* hexagonal Zn3Rh2Y in #191, Al incorporated on the Zn sublattice (Al_{Zn}), 1 in 18: LDA (remark: doubtful: it includes the strain energy of another functional's geometry) substitution energy E_sub -0.76 eV
* ilmenite-type nickel titanate, Mg incorporated on the Ni sublattice (Mg_{Ni}), 1 in 8: r2SCAN (remark: not the ground state) substitution energy E_sub -3.85 eV
* triclinic ScBaTe3 in #2, Lu incorporated on the Sc sublattice (Lu_{Sc}), 1 in 6: r2SCAN (remark: doubtful: it includes the strain energy of another functional's geometry) substitution energy E_sub -0.32 eV
* orthorhombic iron(II,III) oxide in #38, Ga incorporated on the Fe sublattice (Ga_{Fe}) (site 1 of 2), 1 in 18: PBEsol (remark: doubtful: the cell isn't fully relaxed) substitution energy E_sub -0.91 eV
* stannite ZnCu2SiTe4 in #121, Bi incorporated on the Te sublattice (Bi_{Te}), 1 in 16: AM05 (remark: doubtful: it includes the strain energy of another functional's geometry) substitution energy E_sub 1.13 eV
* Al3GaSb3As in R3m, Hg substituting for Ga, 1 in 4: PET-MAD-S 1.6+D3(BJ) (machine-learned potential) substitution energy E_sub 0.96 eV
* L11 PtCu in R-3m, Li substituting for Pt, 1 in 16: r2SCAN+SOC (remark: doubtful: it includes the strain energy of another functional's geometry) substitution energy E_sub -0.11 eV
* tetragonal Ga6ZrMg in #123, Hg incorporated on the Ga sublattice (Hg_{Ga}) (site 2 of 2), 1 in 24: PET-OMat-S (machine-learned potential) substitution energy E_sub 0.37 eV